DFT results

AsMnTe4 (P2/m)
functional: HSE06
theoretical bandgap energy: 0.00 eV

MnRh4SnZn2 (P4/mmm)
functional: r²SCAN
Fermi-level DOS including spin-orbit effects: 0.45 per eV per atom

Hf2RhTi (P4/mmm)
functional: r²SCAN
bare intraband plasma frequency ħω_p: 3.53 eV
minimum unscreened plasma energy over polarizations: 3.13 eV
lowest bulk plasmon energy: 12.37 eV
plasmonic quality factor −ε1/ε2 at 633 nm: 0.17
solar absorptance of an opaque sample: 43 %
luminous transmittance T_lum for a 10 nm thin film: 23 %

CuPtS3Sb (P212121)
functional: r²SCAN
average QTAIM atomic volume of Cu: 13.2 Å³
average QTAIM atomic volume of Pt: 19.9 Å³
average QTAIM atomic volume of Sb: 21.9 Å³
average QTAIM atomic volume of S: 21.2 Å³

C9H11NO3S (P-1)
functional: r²SCAN+rVV10
me* (DOS): 6.7 m_0
effective density of states for electrons at T = 300 K: 4.4e+20 cm^-3
ΔE to next CB: 0.03 eV
hole effective mass mp*: 9.6 m_0
hole DOS mass mdh: 8.5 m_0
effective density of states at the valence band edge at 300 K: 6.2e+20 cm^-3

Ba2S3Y (P-3m1)
functional: r²SCAN+rVV10
lightness (L*): 26
colour parameter a*: -3
CIELAB b* (+ yellow, − blue): -21
CIE 1976 a,b chroma: 21

TaNi2Te2 (Pnma)
functional: r²SCAN+rVV10
modulus of elasticity in shear: 28.2 GPa
Young's modulus (Y): 72.0 GPa
Poisson coefficient: 0.28
mass density: 9.30 g/cc
hydrostatic bulk modulus: 40.0 GPa
Ranganathan–Ostoja-Starzewski anisotropy index: 3.8

CoGe2Sc3 (Pnma)
functional: r²SCAN
net magnetic moment μ: 0.04 μ_B/atom